First-principles data

crystal & space group & system & method & DOS(E$_F$) [states/eV per atom] & avg. Fermi velocity v$_F$ [10⁵ m/s] & energy difference ΔE with respect to the unstrained lattice [meV atom⁻¹] & uniaxial stress (tension positive) [GPa] \\
\hline
rock-salt titanium nitride & Fm$\bar{3}$m, #225 & under uniaxial strain of +1% in the [001] direction & PBEsol & 0.411 & 7.276 & 1.723 & 5.940 \\